First-principles data

hexagonal Mg₃ZnNi₂In₃ in P6̄2m, #189 by MACE-MPA-0 (machine-learned potential) => shear modulus (VRH average) 25.48 GPa, Hill-averaged Young's modulus 67.46 GPa, single-crystal elastic constant C11 105.6 GPa, single-crystal elastic constant C12 43.27 GPa, single-crystal elastic constant C13 52.82 GPa, single-crystal elastic constant C33 72.01 GPa
Cs2SbOF5 in I4mm by SevenNet-l3i5 (machine-learned potential) => shear modulus (VRH average) 4.98 GPa, Hill-averaged Young's modulus 13.18 GPa, single-crystal elastic constant C11 18.23 GPa, single-crystal elastic constant C12 9.77 GPa, single-crystal elastic constant C13 9.39 GPa, single-crystal elastic constant C33 18.71 GPa
monoclinic ordered Ga₀.₂₅Al₀.₇₅As₀.₂₅P₀.₅Sb₀.₂₅ in Cm, #8 by PET-OMat-S (machine-learned potential) => shear modulus (VRH average) 37.73 GPa, Hill-averaged Young's modulus 94.97 GPa, highest Γ-point phonon frequency of the simulation cell 388.7 cm-1, alloy formation enthalpy from the R3m parent compounds GaAl₃P₃Sb and GaAl₃As₃Sb 2.769 meV per atom, ν_VRH 0.259, Vickers hardness (empirical model) 5.697 GPa
hexagonal ordered RbCd₀.₅Zn₀.₅P in P6̄m2, #187 by GGA-PBEsol => shear modulus (VRH average) 22.89 GPa, Hill-averaged Young's modulus 56.52 GPa, single-crystal elastic constant C11 97.83 GPa, single-crystal elastic constant C12 35.64 GPa, single-crystal elastic constant C13 10.31 GPa, single-crystal elastic constant C33 45.11 GPa
tetragonal YAgNiGe₂ in I4̄m2, #119 by PET-OMat-S (machine-learned potential) => shear modulus (VRH average) 40.95 GPa, Hill-averaged Young's modulus 108.4 GPa, single-crystal elastic constant C11 141.2 GPa, single-crystal elastic constant C12 73.01 GPa, single-crystal elastic constant C13 83.30 GPa, single-crystal elastic constant C33 166.6 GPa
wurtzite-stannite ZnAg₂SiS₄ by SevenNet-l3i5 (machine-learned potential) => shear modulus (VRH average) 17.39 GPa, Hill-averaged Young's modulus 47.47 GPa, ν_VRH 0.365, longitudinal acoustic velocity (polycrystalline average) 4.394 km/s, polycrystalline shear wave velocity 2.024 km/s, elastic Debye temperature θ_D 244.6 K
Ga2AlIn2Sb5 in R3m by MACE-MPA-0 (machine-learned potential) => shear modulus (VRH average) 21.54 GPa, Hill-averaged Young's modulus 55.83 GPa, single-crystal elastic constant C11 79.43 GPa, single-crystal elastic constant C12 30.10 GPa, single-crystal elastic constant C13 25.61 GPa, single-crystal elastic constant C33 88.33 GPa
cubic Ba₃GeO₅ in P4̄3m, #215 by rigid-ion Morse (force field) => shear modulus (VRH average) 25.37 GPa, Hill-averaged Young's modulus 66.27 GPa, single-crystal elastic constant C11 78.53 GPa, single-crystal elastic constant C12 46.23 GPa, single-crystal elastic constant C44 34.33 GPa, ν_VRH 0.306
Rb5NaO2Te in P4/mmm by SevenNet-l3i5 (machine-learned potential) => shear modulus (VRH average) 7.49 GPa, Hill-averaged Young's modulus 19.49 GPa, single-crystal elastic constant C11 29.14 GPa, single-crystal elastic constant C12 8.20 GPa, single-crystal elastic constant C13 11.37 GPa, single-crystal elastic constant C33 26.51 GPa
tetragonal SrCuO₂ by PET-OMAD-S (machine-learned potential) => shear modulus (VRH average) 65.63 GPa, Hill-averaged Young's modulus 166.4 GPa, single-crystal elastic constant C11 258.6 GPa, single-crystal elastic constant C12 125.8 GPa, single-crystal elastic constant C13 47.67 GPa, single-crystal elastic constant C33 168.9 GPa
tetragonal HfAsP in P4/nmm, #129 by PET-OMat-S (machine-learned potential) => shear modulus (VRH average) 47.34 GPa, Hill-averaged Young's modulus 124.0 GPa, single-crystal elastic constant C11 167.1 GPa, single-crystal elastic constant C12 68.62 GPa, single-crystal elastic constant C13 74.19 GPa, single-crystal elastic constant C33 214.1 GPa
monoclinic LaHf₂Hg₃In₆ in C2/m, #12 by MACE-MPA-0 (machine-learned potential) => shear modulus (VRH average) 27.09 GPa, Hill-averaged Young's modulus 70.68 GPa, ν_VRH 0.304, longitudinal acoustic velocity (polycrystalline average) 3.042 km/s, polycrystalline shear wave velocity 1.613 km/s, elastic Debye temperature θ_D 186.7 K
monoclinic MgRhZn in Pm, #6 by PET-MAD-S 1.6 (machine-learned potential) (remark: doubtful) => shear modulus (VRH average) 37.57 GPa, Hill-averaged Young's modulus 101.5 GPa, ν_VRH 0.351, longitudinal acoustic velocity (polycrystalline average) 4.759 km/s, polycrystalline shear wave velocity 2.283 km/s, elastic Debye temperature θ_D 311.3 K
Sr2BN2H in R-3m by PET-MAD-S 1.6 (machine-learned potential) => shear modulus (VRH average) 14.35 GPa, Hill-averaged Young's modulus 38.24 GPa, single-crystal elastic constant C11 77.11 GPa, single-crystal elastic constant C12 38.96 GPa, single-crystal elastic constant C13 24.37 GPa, single-crystal elastic constant C33 39.69 GPa
tetragonal GaBP₂ in P4̄m2, #115 by PET-OMat-S (machine-learned potential) => shear modulus (VRH average) 75.32 GPa, Hill-averaged Young's modulus 184.0 GPa, single-crystal elastic constant C11 213.2 GPa, single-crystal elastic constant C12 39.24 GPa, single-crystal elastic constant C13 69.73 GPa, single-crystal elastic constant C33 208.9 GPa
HgZnSSe in P63mc by PET-OMat-S (machine-learned potential) => shear modulus (VRH average) 21.62 GPa, Hill-averaged Young's modulus 57.00 GPa, single-crystal elastic constant C11 80.10 GPa, single-crystal elastic constant C12 40.88 GPa, single-crystal elastic constant C13 32.22 GPa, single-crystal elastic constant C33 100.1 GPa